Simulation summary

Q: What does HSE06 give for substitutional nitrogen (N_O) near the interface in an amorphous SiO₂-on-InGaZnO₄ stack, both layers amorphous (distance from interface 2 into the amorphous InGaZnO₄: 6.3 Å) (remark: one site in one model; the glass itself may hold the carrier; includes a wider rearrangement of the stack; an unsure charge correction; this method missed its lab check)?
A: The E(+3/+2) − E_V, with E_V of amorphous InGaZnO₄ is 2.28 eV.